* [VO$_3$F]2- in aqueous media, singlet tetrahedral complex: ωB97M-V/SMD//B3LYP-D4 with no outer waters q$_{IAO}$(V) 1.39 e, IAO partial charge on coordinated F -0.64 e, IAO atomic charge averaged over the oxo O atoms -0.92 e
* monoanion [VO$_2$F(OH)]⁻ in water solution, singlet tetrahedral complex: ωB97M-V/SMD//B3LYP-D4 with no outer waters q$_{IAO}$(V) 1.47 e, IAO partial charge on coordinated F -0.59 e, IAO atomic charge averaged over the oxo O atoms -0.72 e, net charge of the coordinated OH group in the intrinsic atomic orbital basis -0.44 e, max q$_{IAO}$(H) 0.410 e
* [VO$_3$(OH)]2- in aqueous media, singlet tetrahedral complex: ωB97M-V/SMD//B3LYP-D4 with no outer waters q$_{IAO}$(V) 1.36 e, IAO atomic charge averaged over the oxo O atoms -0.93 e, net charge of the coordinated OH group in the intrinsic atomic orbital basis -0.56 e, max q$_{IAO}$(H) 0.388 e
* aqueous species VO(C$_2$HO$_4$)(OH)(H$_2$O)$_2$⁺, distorted octahedral, singlet, ligand bound by 2 carboxyl O, protonated at carboxyl O; ligand, in any protonation state: oxalate: ωB97M-V/SMD//B3LYP-D4 with no outer waters q$_{IAO}$(V) 1.50 e, intrinsic atomic orbital charge on the oxalate ligand -0.37 e, net charge of the coordinated OH group in the intrinsic atomic orbital basis -0.19 e, average net charge per water ligand from IAO population analysis 0.19 e, net charge on the oxo O atom from IAO population analysis -0.32 e, max q$_{IAO}$(H) 0.462 e